Simulation summary

A (110) film of Ag8ScZn2 (about 8 Å thick (on the ordered crystal's own axes), with Au for the outermost Ag) was studied in r2SCAN, where its DOS near EF (about ±0.2 eV) equals 0.388 states/eV per atom.

The (10-10) surface of Ca2MgRh3 (space group P63/mmc) (4.7 Å film) was studied in HSE06, where its DOS near EF (about ±0.2 eV) equals 0.594 states/eV per atom.

Within r2SCAN, tetragonal NiRh5 (space group P4/mmm) is found to have a DOS near EF (about ±0.2 eV) of 1.379 states/eV per atom.

Within PBEsol, tetragonal Ag4AlAu5 (space group P4/mmm) is found to have a DOS near EF (about ±0.2 eV) of 0.267 states/eV per atom, a VRH shear modulus G of 28.33 GPa, a modulus of elasticity (Hill average) of 79.76 GPa, an elastic tensor component C11 of 174.3 GPa, an elastic tensor component C12 of 119.5 GPa and an elastic tensor component C13 of 136.6 GPa.